* amorphous SiO2 with 4.1 Si-CH3 per nm², recoil ejection of CH3 from the surface, one run with CH₃ recoiling as a unit at an initial 4.993 eV along the outward normal, bound to the surface by 1 C–Si bond, its C starting 0.82 Å below the uppermost atom, 1.45 nm² supercell at 0 K: r2SCAN molecular dynamics (remark: a learned potential made the glass) largest displacement in the slab (as the CH3 comes clear) 0.42 Å
* a free-standing (011) film of 8 cation layers cut from monoclinic (P21/c) Hf0.5Zr0.5O2, Hf and Zr in alternate planes, with 1 × (O replaced by 2 F) on each face per 38 Å² cell: r2SCAN on r2SCAN+rVV10 geometries (remark: not checked against measurements) surface energy (mean of both faces, relative to the crystal and free HF and H2O at 0 K) 0.24 J/m2, energy relative to the bulk monoclinic (P21/c) phase and free HF and H2O at 0 K 70.9 meV per cation, energy change from the bare film (per O replaced by 2 F, taking up HF and giving off H2O, negative if favorable) -3.342 eV, magnitude of the difference between its faces' vacuum levels 0.03 eV
* chlorine-on-oxygen substitutional defect in amorphous indium-gallium-zinc oxide (In:Ga:Zn molar ratio of 1:3:6), at an O site originally bonded to In at 2.12 Å, Zn at 2.15 Å, In at 2.29 Å, In at 2.41 Å, Fermi level at the conduction band minimum, against ½Cl2 and ½O2: HSE06 (remark: a learned potential made the glass; not checked against measurements; one site in one model) formation energy (charge -1) 0.43 eV
* the reaction CH3NH* → CH2NH* + H* on Ni/Si-terminated NiSi(010) (axes b < a < c): harmonic transition-state theory on RPBE//rev-vdW-DF2 (remark: the barrier may be too low, as DFT didn't follow the whole path) log10 of the forward rate constant in s⁻¹ (200 °C) 5.3, log10 of the forward rate constant in s⁻¹ (300 °C) 6.6, log10 of the forward rate constant in s⁻¹ (400 °C) 7.6, log10 of the backward rate constant in s⁻¹ (300 °C, per site at unit coverages) 4.6
* neighbouring Ge_B + V_N pair in unsupported monolayer h-BN: rev-vdW-DF2 (remark: not checked against measurements) formation energy when neutral (from diamond-structure Ge, α-B and N2 gas) 7.97 eV
* nitrogen vacancy located in the (213̄0) 180° domain wall of wurtzite-structure GaN, IDB*, kink density 1 per 2.5 cells, wall displacement via kink migration, charge +3, wall coverage one defect per 87 Å²: LDA on r2SCAN+rVV10 geometries (remark: not checked against measurements) barrier for the same area of wall without the defect 1.146 eV
* bilayer of α-In2Se3-type Ga2S3 (fourfold side down) on α-In2Se3-type Ga2S3 (fourfold side up) in AcBbA BaAcB stacking, stacking notation starts at the bottom, capitals mark anions: optB86b-vdW (remark: not checked against measurements) interlayer shear mode of rigid layers 14.5 cm-1, interlayer breathing mode of rigid layers 28.7 cm-1
* reaction HCOOH* → HCO* + OH* on Ru(0001) precovered with 1.9 (EtCp) per nm², 1.59 nm² of surface per periodic cell: RPBE//rev-vdW-DF2 (remark: any barrier to entering the layer is left out) energy of the transition state relative to the gas-phase reactant 0.65 eV